* rubidium strontium cadmium arsenide Rb2SrCdAs2 (P-4m2): DFT (PBEsol) ΘD (elastic) 176.8 K
* Ba2GeSiN4 (I-4): DFT (PBEsol) ΘD (elastic) 395.1 K
* calcium scandium tin oxide CaSc2SnO6 (R3): DFT (PBEsol) ΘD (elastic) 562.0 K
* rubidium beryllium phosphide RbBeP (P-6m2): DFT (PBEsol) ΘD (elastic) 384.8 K
* intermetallic Sr2MgZn (P4/mmm): PBEsol+SOC ΘD (elastic) 215.0 K
* thallium zinc indium chloride TlZnInCl6 (P312): DFT (PBEsol) ΘD (elastic) 160.9 K
* PbSi4C5 (I-4): DFT (PBEsol) ΘD (elastic) 766.5 K
* zirconium tungsten vanadium nitride ZrWVN2 (Cc): DFT (PBEsol) ΘD (elastic) 533.9 K
* hafnium zinc germanide HfZn2Ge (P4/mmm): DFT (PBEsol) ΘD (elastic) 323.4 K
* gallium indium nitride GaIn4N5 (Imm2): PET-OMat-S+D3(BJ) (machine-learned potential) ΘD (elastic) 413.4 K
* intermetallic Al8Cu3Ir (P422): PET-OMAD-S (machine-learned potential) ΘD (elastic) 286.1 K
* Ni2AuSi (P4/mmm): DFT (PBEsol) ΘD (elastic) 338.9 K
* Ca2H2O2ClBr (P3m1): DFT (PBEsol) ΘD (elastic) 343.6 K
* V4CrFe3 (C2): MACE-MPA-0 (machine-learned potential) ΘD (elastic) 464.2 K
* YZnAsO (R-3m): DFT (PBEsol) ΘD (elastic) 384.6 K
* Cd5OSe4 (I-4m2): DFT (LDA) ΘD (elastic) 179.1 K
* MgZn4O5 (I-4m2): hybrid DFT (HSE06) ΘD (elastic) 443.8 K
* rubidium sodium scandium sulfide RbNaSc2S4 (P-6m2): DFT (PBEsol) ΘD (elastic) 374.1 K
* RbLi2BiBr6 (R-3): DFT (PBEsol) ΘD (elastic) 133.0 K
* lanthanum oxytelluride (P-3m1): DFT (PBEsol) ΘD (elastic) 313.8 K
* strontium copper magnesium phosphide Sr3Cu2Mg2P4 (P-3m1): hybrid DFT (HSE06) ΘD (elastic) 408.0 K
* calcium tin selenide CaSnSe2 (R-3m): DFT (PBEsol) ΘD (elastic) 272.9 K
* copper scandium oxide (C2/m): DFT (r2SCAN) ΘD (elastic) 465.1 K
* sodium gallium tin oxide NaGaSnO4 (I-4): DFT (PBEsol) ΘD (elastic) 277.5 K